Calculated properties

formula, symmetry, functional, bulk modulus K [GPa]
CoAg3Zn4, No. 123, DFT (PBEsol), 126
TaPt2Al, No. 123, DFT (PBEsol), 234
vanadium phosphide, No. 187, DFT (r2SCAN), 180
Pb7STe6, No. 166, DFT (PBEsol), 47